First-principles data

Ti (P6/mmm), Ta substituting for Ti (11-fold site), 1 in 36 | LDA | near-Fermi-level density of states (DOS, window half-width ≈ 0.4 eV) 1.106 states/eV per atom
ordered InGa0.5Al0.5O3 (Cm) | PBEsol | volume per atom 12.1 A^3/atom
ordered SnPtSe1.5S2.5, sheet | HSE06 (remark: doubtful: it includes the strain energy of another functional's geometry) | mixing energy relative to isostructural SnPtS4 and SnPtSe4 sheets 18.74 meV atom⁻¹
ThCu2Si2 (I4/mmm) | PBEsol | volume per atom 16.2 A^3/atom
ordered GaSe0.5S0.5, neutral gallium vacancy defect (next to 1 Ga, 2 S and 1 Se) in a sheet, relative to the pure elements, supercell of 36 atoms | PBE+D3 (remark: doubtful: it includes the strain energy of another functional's geometry) | defect formation energy 2.71 eV
PtNi3Si8 (P4/mmm), substitutional palladium impurity at the nickel site (site 1 of 2), 1/6 substitution | PBEsol | near-Fermi-level density of states (DOS, window half-width ≈ 0.4 eV) 0.305 states/eV per atom
MgSiO3 (C2/m), (100) surface, 10.3 Å film | PBE | ionization potential (IP) 6.46 eV
ordered Zr0.5Ti0.5N (P4/mmm) | PBEsol | near-Fermi-level density of states (DOS, window half-width ≈ 0.4 eV) 0.408 states/eV per atom
TaSiC2 (P-4m2), B substituting for C, 1 in 16 | PBE | near-Fermi-level density of states (DOS, window half-width ≈ 0.4 eV) 0.472 states/eV per atom
4H hexagonal elemental silver(0001), film thickness 7.3 Å | r2SCAN (remark: doubtful: it includes the strain energy of another functional's geometry) | surface energy σ 0.89 J/m^2; vs measured: Ag (Fm-3m): mean surface energy 1.13 J/m² (solid-vapor interface)
alpha-quartz silicon dioxide | HSE06@PBE | calculated electronic band gap 7.69 eV; vs measured: band gap 9.0 eV (quartz, approximate)
β-moly disilicide (P6222), neutral hydrogen in an interstitial position, cell size N_atoms = 27 | PBE | maximum host-atom displacement Δr_max 0.150 Å
cubic perovskite rubidium manganese trifluoride | PBEsol | calculated width of the largest electronic gap close to E_F 2.484 eV | calculated energy gap between occupied and unoccupied states 2.484 eV
ordered Zn0.5Hg0.5S0.5Se0.5(11-20) (P3m1), film thickness 8.3 Å | PBE+D3(BJ) | conduction band minimum below the vacuum level 4.51 eV
CoAl2(001) (P2/m), film thickness 6.3 Å | RPBE | work function 4.14 eV
monoclinic hafnium dioxide (P21/c), substitutional nitrogen impurity at the oxygen site (4-fold site), 6.25% N doping | PBEsol | net spin magnetic moment per cell 0.999 μB | maximum site-projected spin moment 0.412 μB
Ba2LaCu2TaO8 (P4/mmm), Ga substituting for Cu, 1 in 4 | PBEsol | ΔE_sub -2.55 eV
MoS2 (molybdenum(IV) sulfide), neutral sulfur antisite on the molybdenum site in a sheet, cell size N_atoms = 36 | HSE06 | conduction band minimum below the vacuum level 4.95 eV
WCTe (Cmc21) | PBEsol | near-Fermi-level density of states (DOS, window half-width ≈ 0.2 eV) 0.484 states/eV per atom
Sc4YN5 (C2/m), neutral Sc vacancy (site 2 of 2), 50-atom cell | PBE | maximum site-projected spin moment 0.160 μB
ordered Sn0.2Ge0.8S0.2Te0.8 (R3m), substitutional bromine impurity at the tellurium site (site 2 of 4), 8.33% Br doping | PBE+rVV10L | calculated width of the largest electronic gap close to E_F 0.422 eV | calculated energy gap between occupied and unoccupied states 0.000 eV
ordered In0.25Ga0.25Al0.5N(100) (I-4), film thickness 4.6 Å | SevenNet-l3i5 (machine-learned potential) | surface energy σ 1.95 J/m^2
B2 AlPt (Pm-3m), (110) surface, 8.7 Å film | PBE (remark: doubtful: it includes the strain energy of another functional's geometry) | surface energy σ 1.06 J/m^2
TlInF6 (R-3) | PBE | static dielectric constant 7.4